Si: silicon with 2 Sb added and 1 Si removed, in charge state +1, structure 626d1d was studied in PBEsol, where its total energy change from the initial state equals 0.18 eV.